1. LiV2O4 (P21/m), -4.5% uniaxial strain along [001]: DFT-PBEsol density of states within about 0.4 eV of the Fermi energy 0.522 states/eV per atom, spin polarization P close to the Fermi level 87.07 %, largest on-site spin moment 1.241 μ_B
2. γ-Nb5Si3, at 8 GPa: DFT-PBE density of states within about 0.4 eV of the Fermi energy 0.680 states/eV per atom
3. Cl (No. 69), at 2 GPa: DFT (LDA) density of states within about 0.4 eV of the Fermi energy 0.439 states/eV per atom, maximum zone-centre vibrational frequency of the computational cell 378.2 cm^-1
4. Hf2CN (No. 8): optB88-vdW density of states within about 0.4 eV of the Fermi energy 0.341 states/eV per atom
5. Ta2HfNbCo6Ga2 (No. 156): optB88-vdW density of states within about 0.4 eV of the Fermi energy 1.203 states/eV per atom
6. NiNb2S5 (No. 63): PBE+D3(BJ) density of states within about 0.4 eV of the Fermi energy 0.281 states/eV per atom
7. W5MoN6 (No. 25), +1.5% shear strain between [010] and [001]: DFT-PBE density of states within about 0.4 eV of the Fermi energy 0.491 states/eV per atom, elastic strain energy 0.567 meV per atom, τ 1.214 GPa
8. NbWMo2Se8 (No. 187), +0.75% uniaxial strain along [1-100]: GFN1-xTB (tight binding) (remark: doubtful: it relaxed to a cell whose proportions differ from the given one's by over 8%) density of states within about 0.4 eV of the Fermi energy 0.335 states/eV per atom, elastic strain energy 0.446 meV per atom, axial stress under uniaxial loading (tensile positive) 0.920 GPa
9. NiPdRh4S8 (No. 216), +2.4% biaxial strain in the (001) plane, other dimensions held: DFT-PBEsol density of states within about 0.4 eV of the Fermi energy 0.665 states/eV per atom
10. RuCu9Al2 (No. 164): WC density of states within about 0.4 eV of the Fermi energy 0.480 states/eV per atom
11. W2TiTaO8 (No. 8), on the lattice of W2TiVO8: DFT-PBEsol (remark: doubtful: it relaxed to a cell whose proportions differ from the given one's by over 8%) density of states within about 0.4 eV of the Fermi energy 0.172 states/eV per atom
12. Re4S3Se5 (No. 8): r²SCAN+rVV10 density of states within about 0.4 eV of the Fermi energy 0.267 states/eV per atom
13. SrHfMo2P6 (No. 28), +1.5% biaxial strain in the (001) plane, other dimensions held: DFT-PBE density of states within about 0.4 eV of the Fermi energy 0.418 states/eV per atom
14. NbSiC2 (No. 156), +1.5% uniaxial strain along [1-100]: DFT-r2SCAN density of states within about 0.4 eV of the Fermi energy 0.368 states/eV per atom
15. Sr3VMoO7 (No. 107): DFT-PBE density of states within about 0.4 eV of the Fermi energy 0.333 states/eV per atom, spin polarization P close to the Fermi level 30.68 %
16. W3Mo5N8 (No. 156), +3% biaxial strain in the (0001) plane: revTPSS (remark: doubtful: the average over energy may be far from the value at the Fermi level itself, and can even change the other way) density of states within about 0.4 eV of the Fermi energy 0.383 states/eV per atom